With r2SCAN meta-GGA, we obtain for the (10-11) surface of Mo15S19 (space group P63/m) (ending in half a plane of S over S, Mo, 2 S (out of 3 S), S, 2 S (out of 3 S), 2 Mo, 2 S, 2 Mo, S, MoS2 (out of MoS3) and 3 Mo and, on the other side, ending in S (out of MoS3) over S (out of 3 S), Mo, S (out of 3 S), Mo, Mo, half a plane of S and 2 S) a mean surface excess energy per unit area of 0.45 J/m^2 and a mean tensile surface stress averaged over in-plane directions of 0.0 N/m.